DFT results

| Crystal | Symmetry | Case | measured | Theory | Result |
|---|---|---|---|---|---|
| rutile tin dioxide | P4₂/mnm | Oᵢ[0] center, 24 atoms per supercell | SnO2 (P42/mnm): band gap 3.6 eV (n-type) | PBE0@PBE | theoretical widest gap near the Fermi level 3.125 eV; theoretical gap between filled and empty levels 3.125 eV |
| Hf₂ZrCN₂ | P3̄m1 | - | - | PBE | lattice constant a 3.251 Å; lattice constant c 7.952 Å; density 11.14 g/cm³; mean distance to the nearest neighbour 2.295 Å; shortest distance between two atoms 2.288 Å |